| Compound | System | Method | Remark | q(Ru) (Hirshfeld, product) [e] |
|---|---|---|---|---|
| gas-phase reaction Ru(tmm)(CO)2 + SiH3NHSiH3 → RuH(N(SiH3)2)(tmm)(CO)2 | second reactant: a molecular model of an imide bridge; surface modeled: silicon nitride; tmm: trimethylenemethane | ωB97X-D3(BJ) | a species has a lower, rearranged form; a species is a high-lying triplet, not what would really form | 0.38 |